Compound  Space group  Theory  Remark  Result
Sr2Rh3IrSn4  P-4m2  r²SCAN  -  resistivity times mean free path along worst axis 54.4 ×10⁻¹⁶ Ω m²
Bi₂Se  P3̄m1  r²SCAN+rVV10  elastically unstable  elastic constant (C11) 46.3 GPa; elastic constant (C12) 34.7 GPa; elastic constant (C13) 35.2 GPa; elastic constant (C33) 59.3 GPa; elastic constant (C44) 0.2 GPa; elastic constant (C14) -5.0 GPa
Y₂Ir₂Ga  C2/c  r²SCAN  -  mean interband ε2 from 800 to 2500 nm 35
Li2Fe(CO3)(PO4)  P-1  r²SCAN+U  -  mean Bader charge (Li) 0.92 e; mean Bader charge (Fe) 1.99 e; mean Bader charge (C) 2.37 e; mean Bader charge (P) 3.89 e; mean Bader charge (O) -1.44 e
Na₃Ni₂SnO₆  P1̄  HSE  -  sizes of the largest moments within atomic spheres (Ni) 1.70 μB; sizes of the largest moments within atomic spheres (O) 0.13 μB
Ba6AuZn5  Cmmm  r²SCAN  -  bulk modulus 25 GPa
Ba3Zn4Sn4  Immm  r²SCAN  -  volume 28.9 Å³ per atom
HfVSi₂O₇  C2  r²SCAN+U  -  field gradient Vzz (Hf) 19.0 ×10²¹ V/m²; field gradient's asymmetry (Hf) 0.90; quadrupole coupling size (Hf) 1549 MHz; highest NQR line (Hf) 303 MHz; field gradient Vzz (V) 2.65 ×10²¹ V/m²; field gradient's asymmetry (V) 0.11
K2Zn3(SeO3)4  C2/c  r²SCAN shifted to the HSE06 gap  -  refractive index at long wavelengths 1.74; electronic permittivity 3.04; refractive index at 589 nm 1.77; birefringence at long wavelengths 0.101; birefringence at 589 nm 0.108; Abbe number 38
MgIr₂Si  Fm3̄m  r²SCAN  -  states at Fermi level with spin-orbit coupling 0.24 per eV per atom; cohesive energy with spin-orbit coupling 5.35 eV/atom
Sr₇Hf(BO₃)₆  R3̄  r²SCAN  -  mean Bader basin volume (Sr) 16.9 Å³; mean Bader basin volume (Hf) 9.8 Å³; mean Bader basin volume (B) 1.6 Å³; mean Bader basin volume (O) 15.9 Å³
NiTaO(PO₄)₂  Pnma  r²SCAN+U  -  electron effective mass 19.00 electron masses